Calculated properties

formula	symmetry	case	theory	result
Ag₂Cd₃	#123	-	PET-OMat-S (machine-learned potential)	E_form -0.04 eV per atom
Be3ZnO4	Pm	-	PBEsol	low-frequency dielectric constant 8.2
VIrS4	P21/c	at 5 GPa	LDA	magnetization M 0.16 μ_B/atom
ordered Ta₀.₅Nb₀.₅P	#5	-	r2SCAN	volume per atom 15.8 Å³ per atom